Computed values

Formula & System & Method & Remark & Cd 3d core-electron binding energy shift ΔCEBE referenced to defect-free bulk (initial-state model, mean of 4 atoms at a distance of 3.1 Å from the defect centre) [eV] & Te 3d core-electron binding energy shift ΔCEBE referenced to defect-free bulk (initial-state model, mean of 11 atoms at a distance of 4.7 Å from the defect centre) [eV] \\
\hline
CdTe & I-on-Te substitution, q = +1 & DFT-r2SCAN & such values missed their lab check, which had only other elements & 0.47 & 0.30 \\